First-principles data

Task: estimate the HSE06 result for the Si_N–Si_N pair in β-Si3N4 in P6_3/m, no. 176 (charge -1, spin 1/2, on the N site with 3 Si at a mean 1.73 Å and the N site with 3 Si at a mean 1.73 Å, about C1 symmetry, nucleus: N with 3 Si at 1.69 to 1.77 Å, 1.77 Å from the atom with the most spin) (remark: this charge is never the stable one).
Answer: isotropic hyperfine parameter A_iso of ¹⁴N 38.7 MHz, axial part b of the ¹⁴N hyperfine interaction (A∥ = a_iso + 2b) 5.43 MHz, ¹⁴N NQCC -1.31 MHz, quadrupole asymmetry parameter 0.66, spin-up minus spin-down electron count in the atom's Voronoi cell 0.124 electrons and l = 0 projected spin population in the atom's PAW sphere 0.013 electrons

Q: What does ωB97M-V/SMD//B3LYP-D4 give for acid hydrolysis of the Ge–O bond in GeF3-OSiH3 (a cluster model of SiGe oxide) with aqueous H3O⁺ (explicit solvation by 3 further H2O, 1 mol dm⁻³ etchant, by an associative mechanism) (remark: this method missed its lab check; no saddle was found, so a constrained structure stands in for it)?
A: The activation free energy ΔG‡ from the isolated reactants to TS1 at 25 °C (H transfer with formation of the Ge-O bond) is 36.9 kJ mol⁻¹.

Task: estimate the harmonic transition-state theory on rev-vdW-DF2 result for the reaction Ir(MeCp)(chd)* → Ir(cyclo[CH2CHCHCHCHCH])(MeCp)* + H* on Ir(111) precovered with 5.6 CO per nm² (1.61 nm² cell, chd: 1,3-cyclohexadiene) (remark: this method missed its lab check on clean surfaces' barriers; includes a transfer of charge that depends on the cell, and is probably overstated; may be too fast, as any rise to the separated fragments isn't counted).
Answer: lg(k_fwd/s⁻¹) at 200 °C 12.5, lg(k_fwd/s⁻¹) at 300 °C 12.4 and lg(k_fwd/s⁻¹) at 400 °C 12.4

Task: estimate the r2SCAN result for an O atom (bonded to 4 Zn; 3.00 Å from the defect) at an O vacancy holding one H (charge -1; as H on metal; the missing O was bonded to 1 Ga and 2 Zn; nearest metals Ga at 1.6 Å, Zn at 1.7 Å, Zn at 2.3 Å, Zn at 3.1 Å and Zn at 3.2 Å) in amorphous In-Ga-Zn-O (In:Ga:Zn = 1:1:4) (remark: such values missed their lab check; a learned potential made the glass; metals trap two of the electrons, and in HSE06 such forms are almost never as stable as charge +1).
Answer: ¹⁷O C_Q -2.11 MHz and η (EFG) 0.67

Task: estimate the r2SCAN with a full core hole result for a hydroxyl's O at interstitial H (charge +1) in amorphous In-Ga-Zn oxide (In:Ga:Zn = 4:2:3) (remark: such values missed their lab check; a learned potential made the glass; some sites aren't minima in HSE06; some sites include a lasting rearrangement of the glass).
Answer: mean O K-edge absorption onset over 24 sites (cross-section threshold 0.25 Mb, 1 eV broadening, calibrated to the measured ZnO peak) 533.34 eV, lower end of the range of oxygen K-edge onsets across 24 sites (defined at 0.25 Mb, 1 eV spectral broadening, energy axis calibrated with the measured ZnO peak) 532.55 eV, highest O K-edge XAS onset energy among 24 sites (at a cross section of 0.25 Mb, broadened by 1 eV, aligned to the experimental ZnO peak) 533.95 eV, site-to-site variation in the oxygen K-edge onset (1σ, 24 sites) 0.31 eV, ⟨E_onset⟩ of O K-edge XAS over the 6 sites bound to 2 In and 1 Zn (σ = 0.25 Mb, 1 eV smearing, energy scale set by the measured ZnO peak) 533.28 eV and mean O K-edge absorption onset over the 4 sites bonded to 3 In (cross-section threshold 0.25 Mb, 1 eV broadening, calibrated to the measured ZnO peak) 533.28 eV

Q: What does r2SCAN ΔSCF on r2SCAN+rVV10 geometries give for a Cl atom (bonded to 2 Y of the surface) of reacted MoO2Cl2 (split into ClMoO2 (on O and Y) and Cl (on Y)) on hydroxylated (111)-oriented slab of bixbyite Y2O3 with 3.1 bridged OH groups per nm² (adsorbed at a surface density of 0.52 × 10¹⁴ per cm²) (remark: its lab check passed, but had no case like this; other products may be lower)?
A: The Cl 2p3/2 binding energy (referenced to the vacuum level of the adsorbate-free surface, calibrated to one measured line) is 201.84 eV.

Q: What does rev-vdW-DF2 give for one manganese atom adsorbed on a 1T-phase ZrS2 monolayer (remark: the same calculation in r2SCAN+rVV10 missed its lab check on barriers; a closer site of lower spin may have been missed)?
A: The surface migration energy by the hopping mechanism, easiest direction is 0.745 eV.

Task: estimate the LDA result for wurtzite AlN with Zn on 8.33% of the cation sites and Zr on 8.33% of the cation sites ((0001) film at 0% biaxial strain, one quasi-random Al40Zn4Zr4N48 cell, uniform polarization reversal through the layered hexagonal structure) (remark: not checked against measurements).
Answer: barrier height for polarization switching 329.1 meV per formula unit, end-point energy difference of the switching path (final minus initial) at fixed dopant arrangement 0.2 meV per formula unit and P_s = ΔP/2 along the c axis 125.8 μC/cm²

Task: estimate the r2SCAN+rVV10 result for an F atom (bonded to C, and to Hf of the surface) of intact adsorbed CF2 on hydroxylated monoclinic HfO2(-111), with 2.3 terminal OH and 2.3 bridging OH per nm² (coverage 0.76 per nm²) (remark: at best metastable, as a reacted form is lower; a bond of the surface opens).
Answer: length of the F–C bond 1.43 angstrom, d(F–Hf_surf) 2.61 angstrom and height above the topmost non-hydrogen atom of the adsorbate-free surface 0.6 angstrom

Q: What does r2SCAN give for an O atom (bonded to 1 In and 2 Zn at 1.83 to 2.08 Å) in amorphous In-Ga-Zn-O (In:Ga:Zn = 1:3:2) (melt-quench model no. 8, without defects) (remark: such values missed their lab check; a learned potential made the glass)?
A: The ¹⁷O C_Q is 5.22 MHz and the η (EFG) is 0.65.

Q: What does ωB97M-V/C-PCM//B3LYP-D4 give for aqueous-phase Si–O bond scission by HF + H3O⁺ in the SiO2 model cluster SiF3-OSiF3 (associative reaction path, 1 M etchant as a preformed complex, 3 added explicit waters) (remark: this method missed its lab check)?
A: The Gibbs free energy change from the separated reactants to the product complex at 25 °C is 46.3 kJ mol⁻¹.

Task: estimate the r2SCAN with half a core hole result for an O atom (neighbours Zn at 1.92 Å (which has 4 O), Zn at 1.95 Å (4 O), Zn at 1.96 Å (4 O), Zn at 2.01 Å (4 O)) in amorphous In-Zn-O with In:Zn = 1:2 (no defects, quench #2, broadening = 1 eV, energy calibrated to expt. ZnO peak) (remark: not checked against measurements; a learned potential made the glass).
Answer: peak absorption cross section at the oxygen K edge (1st peak out of 4) 1.19 Mb, cross section at the 2nd of 4 maxima in the O K-edge NEXAFS 0.99 Mb, peak absorption cross section σ_peak at the oxygen K edge (3rd peak out of 4) 0.63 Mb and maximum cross-section of the 4th of 4 peaks in the O K-edge absorption spectrum 0.48 Mb